Simulation summary

Crystal	Symmetry	Case	Method	Result	measured
Ba7Sn3O2	Cmmm	(010) surface	r2SCAN	surface energy σ 0.28 J m⁻²	-
monoclinic ZnFeF4	#13	-	r²SCAN+U	calculated band-gap energy 2.29 eV	-
monoclinic Ti6C2O	#12	-	r2SCAN	mass density 4.63 g/cm^3; energy relative to competing phases 40 meV/atom; cohesive energy (E_coh) 6.27 eV/atom; electronic density of states at the Fermi level N(E_F) 0.47 per eV per atom	-
tetragonal BaAg2GeS4	#121	-	HSE06	calculated band-gap energy 1.67 eV	band gap = 2.02 eV (tetragonal)